Simulation summary

r²SCAN gives a neutral vacancy on the scandium sublattice (7-fold site) in Sc2SiS (Cmcm, no. 63) (32-atom cell) a near-Fermi-level density of states (DOS, window half-width ≈ 0.4 eV) of 0.464 states/eV per atom.

vdW-DF3-opt2 gives a neutral Rh interstitial in La4Rh3 (I-43d) (28-atom cell) (remark: doubtful: the average over energy may be far from the value at the Fermi level itself, and can even change the other way) a near-Fermi-level density of states (DOS, window half-width ≈ 0.4 eV) of 0.599 states/eV per atom.

HSE gives CuCo3(11-20) surface (R-3m, no. 166) (3.7 Å film) (remark: doubtful: the cells may be in different spin or electronic states, so their differences needn't come from the stated change) a work function Φ of 4.09 eV.

vdW-DF-cx predicts that In5CP2N2 (C2/m, no. 12) (remark: doubtful: it includes the strain energy of another functional's geometry) has an E_mix (ref. In5CN4 and In5CP4, both I4/m) of 113.0 meV/atom.